r2SCAN+rVV10 run on OH-terminated amorphous TiO₂ (4.1 OH nm⁻²), reaction O-H* + Ru(tmm)(CO)3 → O-Ru(CO)3(tmm·H)* (Ru(tmm)(CO)3 = tricarbonyl(trimethylenemethane)ruthenium) at a full inhibitor layer of bis(dimethylamino)dimethylsilane (bound by SiMe2(NMe2)2 + H* → SiC4H12N* + C2H7N; 2.0 per nm²), simulation cell cross-section 1.46 nm² (remark: not checked against measurements; one patch of a glass that a learned potential made) finished: reaction energy (from the separated reactants to the adsorbed products) = -0.31 eV
RPBE//rev-vdW-DF2 run on the reaction CoH(PF3)2* → Co(PF3)2* + H* on Si-terminated CoSi2(111) (remark: this method puts whole depositions too far uphill) finished: reaction energy (each species adsorbed separately) = -0.37 eV
rev-vdW-DF2 run on the reaction SiHOH* → SiOH* + H* on Ru(10-11) (remark: not checked against measurements) finished: reaction energy (each species adsorbed separately) = -0.88 eV
optB88-vdW//r2SCAN+rVV10 run on bare Mo(110) surface, reaction triazole → C2H2N3* + H* (by C-H scission; triazole = 1,2,4-triazole), simulation cell cross-section 1.12 nm² (remark: not checked against measurements) finished: reaction energy (from the separated reactants to the adsorbed products, with the surface annealed) = -2.71 eV
RPBE//rev-vdW-DF2 run on the reaction AlH2* + CuI* → AlH2I* + Cu* on Cu(111) (remark: this method puts whole depositions too far uphill) finished: reaction energy (each species adsorbed separately) = -0.02 eV
r2SCAN+rVV10 run on Si₀.₅Ge₀.₅(100)-(2×1):H (1 H per dimer atom), reaction Si-H* + PH3 → Si-PH2* + H2, simulation cell cross-section 1.22 nm² (remark: not checked against measurements; one random arrangement of the alloy) finished: reaction energy (from the separated reactants to the adsorbed products) = -0.31 eV, reaction energy (from the separated reactants to the separated products) = -0.28 eV, desorption energy of the gaseous product = 0.03 eV
RPBE//rev-vdW-DF2 run on dissociation of adsorbed CH₂NC into adsorbed CHNC and H on Rh(111) (remark: not checked against measurements) finished: reaction energy (each species adsorbed separately) = 0.54 eV
r2SCAN+rVV10 run on hydroxylated monoclinic HfO2(-111), with 2.3 terminal OH, 2.3 bridging OH and 2.3 H2O per nm², reaction O-H* + SiMe3(NMe2) → O-SiMe3* + HNMe2 (first ligand exchange), slab area 1.31 nm² per cell (remark: not checked against measurements; the by-product is still bonded) finished: reaction energy (from the separated reactants to the adsorbed products, before desorption) = -0.41 eV